a (101)-oriented L10 CuAu surface (P4/mmm, tetragonal) was studied in GGA-PBE, where its work function φ equals 5.0 eV.

Within HSE (25% exact exchange in Si, 33% in Ge) defect energies with mass action, Ga-doped Ge (10^20.55 cm⁻³) grown at 900 °C (remark: in holes, at the solubility limit) is found to have a common logarithm of the doping limit per cubic centimetre of 20.72.

Within r2SCAN+rVV10, Cu₄ZrS₄ (I4̄2m, tetragonal) is found to have a crystallographic density D_x of 4.83 g cm⁻³, a signed distance to the hull of all other phases (positive above) of 71 meV per atom and an atomisation energy per atom of 4.56 eV atom⁻¹.

orthorhombic In₂Mo₃O₁₂ was studied in r²SCAN, where its mean atomic volume equals 19 Å3/atom.